Calculations on PbTi₃O₇ in P2₁/m with HSEsol yield a calculated band-gap energy of 3.2 eV.